TASK run on V_O complex with 2 N replacing 2 neighboring O, near the a-HfO₂/a-In₂O₃ interface, a-In₂O₃ side of interface 1, d = 0.6 Å (remark: one site in one model; the glass itself may hold the carrier; the defect moves or rebonds away from this site; includes a wider rearrangement of the stack; an unsure charge correction; the same calculation in HSE06 missed its lab check) finished: transition level above valence band of amorphous In2O3 (+6/+3) = 0.89 eV